{"compound": "wurtzite AlN", "system": "substitutional ruthenium on the aluminum site, charge -2, spin 3/2, about C3v symmetry, nucleus: N with 4 Al at 1.88 to 1.90 Å, 3.35 Å from the atom with the most spin", "method": "HSE06 hybrid DFT", "isotropic ¹⁴N hfcc [MHz]": 1.39, "dipolar hyperfine coupling T of ¹⁴N (A∥ = A_iso + 2T) [MHz]": 0.27, "¹⁴N NQCC [MHz]": -0.11, "EFG asymmetry parameter η": 0.00, "spin-up minus spin-down electron count in the atom's Voronoi cell [electrons]": 0.015, "site-projected net spin of s character (PAW sphere) [electrons]": 0.001}
{"compound": "amorphous In-Ga-Zn-O (In:Ga:Zn = 3:1:1)", "system": "O atom (bonded to 2 In and 1 Ga; 3.23 Å from the defect) at an O vacancy with one H 3.6 Å away (charge -1; as H on metal; the missing O was bonded to 3 In; the metals nearest to the vacant site are Ga at 1.7 Å, In at 1.7 Å, In at 2.3 Å, In at 3.1 Å and In at 3.1 Å)", "method": "r2SCAN meta-GGA", "remark": "such values missed their lab check; a learned potential made the glass; it may ionize in a larger cell; metals trap two of the electrons, and in HSE06 such forms are almost never as stable as charge +1", "¹⁷O C_Q [MHz]": 5.96, "EFG asymmetry parameter η": 0.21}
{"compound": "AlN in the flat-layer P6_3/mmc-type hexagonal structure (planarity imposed), with Be on 25% and Si on 25% of cation sites", "system": "no applied stress, one SQS realization with cell contents Al24Be12Si12N48", "method": "r²SCAN+rVV10", "effective number of nearest neighbors of N": 3.9, "average bond length of N [Å]": 1.838}
{"compound": "m-HfO2", "system": "substitutional iridium on the hafnium site, charge 0, spin 1/2, about C1 symmetry, nucleus: Hf with 7 O at 2.05 to 2.29 Å, 3.35 Å from the atom with the most spin", "method": "r²SCAN on HSE06 geometries", "spin-up minus spin-down electron count in the atom's Voronoi cell [electrons]": 0.001}
{"compound": "Te diffusion along the coincidence interface of Rh(111) with Al-terminated α-Al2O3(0001)", "system": "periodic interface cell with 3:1 surface cells, 30° between the lattices, Al2O3 strain -2.2% × -2.2%", "method": "DFT (PBEsol)", "remark": "the same calculation in r2SCAN missed its lab check; an idealized interface; the cell's two interfaces act on each other across the thin layer", "solute segregation energy from the preferred site in bulk rhodium (negative for binding) [eV]": -0.79}
{"compound": "Ge(111) with one F bonded to every outermost Ge atom", "system": "etch step (*Ge)2GeF2 + F(g) → (*Ge)GeF3 + *Ge• (F• breaking the Ge-Ge back bond; once the site has reacted with 1 F2), simulation cell with a 1.25 nm² cross-section parallel to the surface", "method": "r²SCAN+rVV10", "remark": "an adsorbed atom starts beneath the surface; its electronic state is in doubt", "zero-point energy correction to the reaction energy, from separated reactants to product [eV]": 0.05}
{"compound": "the sixth transition state in the aqueous cleavage of the Si-N bond of Si(NH2)2(OH)-NH2 (a cluster model of silicon nitride) by HF with H3PO4", "system": "3 further explicit waters, etchant at 1 mol/L, its parts already together, associative path; at this point: Si-N breaks", "method": "ωB97M-V/SMD//B3LYP-D4", "Wiberg bond index (WBI) for the Si-N bond to the departing group": 0.08, "IAO-derived charge of the silicon center [e]": 1.90, "IAO atomic charge on the departing N atom [e]": -0.85}
{"compound": "OH adsorbed on bare Au(111)", "system": "coverage 0.86 per nm², intact", "method": "r²SCAN+rVV10", "remark": "the real surface's reconstruction is left out", "q_ads (Bader, net) [e]": -0.50, "ΔΦ_ads [eV]": -0.30, "absolute value of the Hirshfeld magnetic moment on the adsorbate [μB]": 0.00}
{"compound": "product complex of the gas-phase abstraction Rh(MeCp)(chd) + O → Rh(cyclo[CH2CHCHCHCHCH])(MeCp) + OH", "system": "triplet; chd: 1,3-cyclohexadiene", "method": "ωB97X-D3(BJ)", "carbon–hydrogen distance for the bond that the reaction cleaves [Å]": 3.69, "MBO(C–H) for the bond broken during the reaction": 0.00, "r_O–H (bond formed during the reaction) [Å]": 0.96, "Mayer bond order (MBO) of the O–H bond created during the reaction": 0.96}
{"compound": "gaseous Hf(NMe2)3(NSi2H6)", "system": "name: tris(dimethylamido)(disilylamido)hafnium", "method": "ωB97M-V//ωB97X-D3(BJ)", "remark": "the ion is at best metastable", "hafnium 5d content of the orbital containing the added electron in the relaxed negative ion [%]": 66, "hafnium 6s content of the orbital containing the added electron in the relaxed negative ion [%]": 19, "rms radius of the anion orbital holding the extra electron after geometry relaxation [Å]": 2.0}
{"compound": "baddeleyite (O2Zr)", "system": "substitutional manganese on the zirconium site, spin-polarized, total moment 4 μB at charge state +1 and 3 μB at charge state 0", "method": "r2SCAN meta-GGA", "remark": "the spin is unsure; such values missed their lab check", "effective phonon energy at charge +1, +1/0 configuration coordinate [meV]": 25, "E_rel (q = 0, from the q = +1 geometry) [eV]": 0.82, "Huang–Rhys factor in charge state 0, starting from the geometry of charge state +1": 18, "effective phonon energy at charge 0, +1/0 configuration coordinate [meV]": 36, "PL FWHM (0 K, electron capture, initial charge +1) [eV]": 0.53}
{"compound": "α-cristobalite SiO2(101) surface with 4.9 single silanol groups per nm²", "system": "band of the Hf-O stretch of OH bonded to Hf (the lower in wavenumber of 2 such; one mode per cell) at the reacting site after the step O-HfCl2(OH)* + H2O → O-HfCl(OH)2* + HCl (earlier: HfCl4 binds at O-H and loses Cl as HCl, then H2O replaces the grafted group's Cl with OH, releasing HCl), cell covering 1.6 square nanometres", "method": "r²SCAN+rVV10", "remark": "the product may have lower forms", "mean bond length ⟨r⟩ of the stretching bonds [Å]": 2.003, "longitudinal interatomic force constant (Cartesian IFC) of the bond [eV/Å²]": 16.2}
{"compound": "the first transition state in the aqueous cleavage of the Si-C bond of Si(OH)3-C6H5 (a cluster model of a low-k film, as made or after a plasma) by OH⁻", "system": "3 further explicit waters, etchant at 1 mol/L, associative path; at this point: Si-O forms", "method": "B3LYP-D4/C-PCM", "distance between the central Si and the leaving C [Å]": 1.864, "magnitude of the imaginary vibrational frequency [cm^-1]": 189, "Si-O distance (forming bond) [Å]": 2.353, "angle θ between the incipient bond and the bond to the leaving group (LG) [deg]": 82}
{"compound": "Si(100)-(2×1) with the dangling bond of every dimer atom saturated by one F", "system": "surface Si atom (bonded to F and 3 Si, and to N of the adsorbate; 1.2 Å below the adsorbate-free surface's top heavy atom) beside intact adsorbed Zr(NMe2)4, coverage 0.85 × 10¹⁴ cm⁻²", "method": "r²SCAN ΔSCF on r²SCAN+rVV10 geometries", "remark": "its lab check passed, but had no case like this; at best metastable, as a reacted form is lower", "EB(Si 2p3/2) (adsorbate-free surface E_vac = 0, calibrated to one experimental line) [eV]": 106.69, "Si 2p3/2 chemical shift referenced to the substrate's own Si 2p3/2 line [eV]": 1.15, "initial-state contribution to the Si 2p3/2 core-level shift relative to the substrate peak [eV]": 0.87, "final-state contribution to the Si 2p3/2 core-level shift relative to the substrate peak [eV]": 0.28}
{"compound": "the gas-phase ligand exchange MoO2F2 + TiCl4 → MoO2ClF + TiCl3F", "method": "ωB97X-D3(BJ)", "length of the reacting Mo–F bond in the first reactant [Å]": 1.84, "Mayer bond index for the Mo-F bond that reacts in the first reactant": 0.82, "Hirshfeld charge of Mo in the first reactant [e]": 1.10, "r(Ti-Cl) for the reacting bond of reactant 2 [Å]": 2.16, "Mayer bond order in reactant 2 of the Ti–Cl bond involved in the reaction": 1.20, "q(Ti) (Hirshfeld, second reactant) [e]": 0.42}
{"compound": "amorphous In-Ga-Zn-O (In:Ga:Zn = 1:4:1)", "system": "O atom (neighbours Ga at 1.84 Å (which has 4 O), In at 2.03 Å (5 O), Zn at 2.07 Å (5 O)), quenched structure 1, no defects, broadening of 1 eV, energy axis shifted so the ZnO peak matches experiment", "method": "r²SCAN with a full core hole", "remark": "such values missed their lab check; a learned potential made the glass", "X-ray absorption onset E_onset at the O K edge (0.25 Mb criterion) [eV]": 532.15, "centroid energy of the O K-edge absorption spectrum between 528 and 548 eV [eV]": 538.75, "energy of the 1st of 3 peaks in the oxygen K-edge X-ray absorption spectrum [eV]": 533.9, "hν at the 2nd of 3 O K-edge absorption maxima [eV]": 536.4, "O K-edge absorption peak energy (3rd of 3 peaks) [eV]": 538.5}
{"compound": "amorphous Ga2O3", "system": "Ga atom (bonded to 4 O; 2.85 Å from the defect) at an O vacancy holding one H (charge -1; as H on metal; the missing O was bonded to 3 Ga; nearest metals Ga at 1.4 Å, Ga at 1.5 Å, Ga at 2.6 Å, Ga at 2.8 Å and Ga at 3.4 Å)", "method": "LAK on r²SCAN geometries", "remark": "such values missed their lab check; a learned potential made the glass; the structure isn't a minimum in HSE06; metals trap two of the electrons; the sign means little, as η is near 1", "C_Q(⁷¹Ga) [MHz]": -11.2}
{"compound": "the reaction Zr(CH3O)(MeCp)(CH3)* → Zr(CH3O)(MeCp)* + CH3* on Si-terminated ZrSi2(021) (axes c < a < b)", "method": "rev-vdW-DF2", "remark": "this method puts whole depositions too far uphill", "ΔrE for separately adsorbed species [eV]": -1.06}
{"compound": "Ge (Fd-3m) substitutionally doped with 1.4×10²¹ cm⁻³ Be (3.12 at.%)", "system": "neutral dopants arranged periodically, fixed undoped r2SCAN cell, without spin-orbit interaction, Ec evaluated at L", "method": "HSE06 on r²SCAN geometries", "remark": "not checked against measurements", "depth of EF below the valence-band edge for rigid undoped-host bands with the same hole count [eV]": 0.726, "rigid-band density of states at the Fermi level of the undoped host at the same hole concentration [per eV per cm³]": 6.8e+21}
{"compound": "amorphous In-Ga-Zn-O (In:Ga:Zn = 5:1:6)", "system": "O atom (bonded to 2 In and 2 Zn at 2.06 to 2.17 Å), non-defective cell, melt-quench realization 6", "method": "LAK on r²SCAN geometries", "remark": "such values missed their lab check; a learned potential made the glass", "¹⁷O C_Q [MHz]": -1.82}
{"compound": "hexagonal La2O3", "system": "interstitial oxygen adjacent to substitutional hafnium on the lanthanum site, most stable geometry for each charge state", "method": "HSE06 hybrid DFT", "remark": "not checked against measurements", "charge-state transition level (+/-) referenced to the VBM [eV]": 1.90, "pressure coefficient of ε(+1/-1) − EV [meV/GPa]": 13, "linear pressure coefficient of E_CBM − ε(+1/-1) [meV/GPa]": -8}
{"compound": "3C-GaP", "system": "substitutional chlorine on the phosphorus site, charge q = 0, with off-site relaxation of Cl", "method": "PBEsol (partly with r²SCAN force constants) + T-matrix and Boltzmann transport", "remark": "the same calculation in r2SCAN missed its lab check; rough, as it's largely extrapolated to long waves; rough, as an atom is too loosely held to be harmonic", "phononic thermal conductivity at 300 K with 1 × 10²¹ defects per cubic centimetre [W m⁻¹ K⁻¹]": 8.24}
{"compound": "gaseous methylhydrazine (MeNHNH2)", "system": "C atom (bonded to 3 H and N), isolated molecule", "method": "CCSD(T) with a fixed core hole on r²SCAN+rVV10 geometries", "C 1s BE shift from C with 4 bonded H neighbors in CH4 vapor [eV]": 0.77}
{"compound": "substitutionally doped 2H-WS2 (P63/mmc, I on S, site fraction 6.25%, N_I = 2.3×10²¹ cm⁻³)", "system": "bulk layered material, ordered neutral dopants, lattice constants fixed at pristine r2SCAN+rVV10 values, SOC neglected", "method": "LAK on r²SCAN+rVV10 geometries", "remark": "not checked against measurements", "rigid-band Fermi level above the CBM of the pristine host at the same electron density [eV]": 0.268, "DOS at the Fermi level in the rigid-band approximation (undoped host, same electron density) [per eV per cm³]": 1.6e+22}